First-principles data

| compound | system | theory | remark | result |
|---|---|---|---|---|
| Ge_Al substitution in the Mo(110)/amorphous Al$_2$O$_3$/Mo(110) sandwich containing 6.2 extra O per nm² | at interface 1, 2.4 Å from the electrode's outer plane, bonded to 5 O, 8.9×10¹³ per cm² | DFT-PBEsol | one site in one model | number of Bader electrons that the electrode gains from the defect -0.21; Bader charge of the Ge atom 1.43 e |
| Nb on Hf's site in a stack of amorphous HfO2 and amorphous SiO2 between TiN(001) electrodes with 1.7 more O per nm² | 2.6 Å from the electrode's outer plane at interface 1 (with the amorphous HfO2), at a site bonded to 1 N + 6 O, 8.6×10¹³ per cm² | DFT (r2SCAN) | one site in one model | number of Bader electrons that the electrode gains from the defect -0.03; length of the Nb atom's shortest bond, to O 1.920 Å; Bader charge of the Nb atom 2.45 e |
| C on O's site in a stack of amorphous ZrO2 between TiN(001) electrodes with 5.2 more O per nm² | 1.0 Å from the electrode's outer plane at interface 1, at a site bonded to 1 Ti + 2 Zr, 8.6×10¹³ per cm² | LAK | one site in one model; the defect moves or rebonds away from this site; includes another atom's leaving its site | number of Bader electrons that the electrode gains from the defect 0.21; Bader charge of the C atom -0.59 e |